{"formula": "LiAg₅Au₄", "sg": "Cmmm, no. 65", "xc": "DFT-r2SCAN", "shear modulus [GPa]": 29, "Young's modulus E [GPa]": 81}
{"formula": "Ti₃SnN", "sg": "P4/mmm, no. 123", "xc": "DFT-PBEsol", "shear modulus [GPa]": 26, "Young's modulus E [GPa]": 75}